compound, symmetry, case, theory, result
MoVS₃Te, -, two-dimensional crystal, PBEsol, a-axis length 3.231 Å; unit-cell parameter b 5.572 Å; mean NN distance 2.404 Å; out-of-plane distance between the outermost atoms 3.396 Å; min. Te–1NN distance 2.682 Å; longest Te–neighbour distance in the first coordination sphere 2.698 Å
hexagonal ZrSiC₂, "P6₃mc, no. 186", -, PET-MAD-S 1.6 (machine-learned potential), bulk elastic modulus 158 GPa